Simulation summary

Mg4NiO5 (C2/m), (100) facet, 8.6 Å film; vdW-DF2 (remark: doubtful: it includes the strain energy of another functional's geometry); surface energy γ 3.11 J/m²
Pb4Sn3S6Se (Cm), neutral Pb vacancy (V_Pb) (site 1 of 4), 42-atom cell, from the pure elements; DFT-HSE06 (remark: doubtful: it includes the strain energy of another functional's geometry); defect formation enthalpy ΔH_f 1.61 eV
CrPO5 (P4/n), sheet, 2 layers; DFT-r2SCAN; highest spin magnetic moment among all atomic sites 1.110 μ_B
V2WSi6 (C222), (001) surface, 12.7 Å film; r²SCAN+rVV10; work function φ 4.17 eV
Mn4CuS8 (F-43m), (001) surface, 13.8 Å film; DFT-r2SCAN (remark: not the ground state); average DOS within approximately ±0.2 eV of the Fermi level 0.265 states/eV per atom; DOS spin polarization near E_F 88.11 %; highest spin magnetic moment among all atomic sites 3.551 μ_B
CuWO3F2 (P2_1/m), Ag dopant on a Cu site (Ag_Cu), 1 in 4; DSH; calculated energy separation between the highest filled and lowest empty states 4.128 eV; total magnetization of the cell 4 μ_B; highest spin magnetic moment among all atomic sites 0.906 μ_B
RbGeO6I (P312); DFT-r2SCAN; calculated VBM–CBM gap 3.45 eV
Y2Pt8P (Cm), neutral N interstitial (N_i), 33-atom cell; DFT-PBEsol; average DOS within approximately ±0.4 eV of the Fermi level 0.441 states/eV per atom
NiCu3, (001) film, about 13 Å thick ({10-10} on the underlying hexagonal axes), with In for the outermost Cu; DFT-PBEsol; nearest-neighbor distance averaged over all atoms 2.479 Å; out-of-plane distance between the outermost atoms 12.36 Å; nearest-neighbor distance between a substituted site and the rest of the film 2.673 Å
Zn2IrPd5 (Cmmm); DFT-r2SCAN; average nearest-neighbor distance around Zn (CN = 12) 2.736 Å
Mg4Rh5Zn (P4/mmm), neutral Zn vacancy, 40-atom cell, from the pure elements; DFT-r2SCAN; defect formation enthalpy ΔH_f 3.11 eV
AlIn3Ga6P10 (P1); DFT-HSE06; reciprocal of the direction-averaged inverse hole effective mass 0.280 m_e; E_mix (ref. In2Ga3P5 and Al2Ga3P5, both Imm2) 0.608 meV/atom
ordered Cd0.6Zn0.4Te (Cm); bond-order (force field); B_0 43 GPa
Rh3Sn4 (P-1); DFT-PBEsol; volume 19.6 Å³/atom
A15 V3Al, In dopant on an Al site (In_Al), 12.5% In; DFT (LDA); average DOS within approximately ±0.4 eV of the Fermi level 1.465 states/eV per atom
AcCuTeO6 (P312), (11-20) facet, 5.2 Å film; DFT-PBEsol; highest spin magnetic moment among all atomic sites 0.000 μ_B